Simulation summary

Crystal & Space group & System & Theory & Remark & Result \\
\hline
4H-SiC & - & osmium dopant on a silicon site (Os(Si)), 4H polytype, charge -1, spin 1/2, on the hexagonal site of Si, about Cs symmetry, nucleus: C with 4 Si at 1.88 to 1.90 Å, 4.77 Å from the atom with the most spin & PBEsol on HSE06 geometries & - & isotropic ¹³C hyperfine coupling constant 13.4 MHz; ¹³C anisotropic hyperfine parameter b (A∥ = a + 2b) 0.50 MHz; net spin within the atom's Voronoi cell 0.007 electrons \\
C & Fd-3m & pair made of aluminum at a substitutional site and tin at a substitutional site (Al(C)–Sn(C)), charge 0, spin 1/2, about Cs symmetry, nucleus: C with 2 C at 1.45 Å, 1 Al at 1.76 Å and 1 Sn at 2.13 Å, with the most spin & r2SCAN on HSE06 geometries & in a test radical the isotropic part was over 25% off the all-electron value & isotropic ¹³C hyperfine coupling constant 149 MHz; ¹³C anisotropic hyperfine parameter b (A∥ = a + 2b) 46.7 MHz \\